Calculated properties

According to HISS, an interstitial H defect in the near-interface region of a SiO2/4H-SiC(11-20) stack (distance to interface 1 = 1.8 Å, in a-SiO2, CN(O) = 1 at q = +1, CN(O) = 1 at q = -1) (remark: one site in one model; shallow levels aren't counted; its rebonding leaves an atom further out short of a bond; the defect moves or rebonds away from this site; the H stays a proton, with its electrons on the stack's own atoms; its depth differs with its charge) has a trap charge state in equilibrium with EF at Ev of 4H-SiC of 1 e and a stable charge q for a Fermi energy at the 4H-SiC conduction-band edge of -1 e.